Simulation summary

1. ZrCuGe [Pnma]: r2SCAN, from the optical spectrum plasma energy of the free electrons 3.14 eV
2. KIr2Ge2 [I4/mmm], wavelength: 633, thickness: 10: r2SCAN, from the optical spectrum plasma energy of the free electrons 4.03 eV
3. Na2InSn [P-6m2]: r2SCAN+rVV10, from the optical spectrum plasma energy of the free electrons 2.12 eV
4. Nb2SeS3 [P-3m1]: r2SCAN, from the optical spectrum plasma energy of the free electrons 3.35 eV
5. LiMgCd [I4mm]: r2SCAN, from the optical spectrum plasma energy of the free electrons 7.09 eV
6. Li2MgIn3 [Pmma]: r2SCAN, from the optical spectrum plasma energy of the free electrons 5.81 eV
7. ZrGa3SiTe [P4/nmm]: r2SCAN, from the optical spectrum plasma energy of the free electrons 6.02 eV
8. BeZr3N4 [R3m], wavelength: 633, thickness: 10: r2SCAN, from the optical spectrum plasma energy of the free electrons 4.15 eV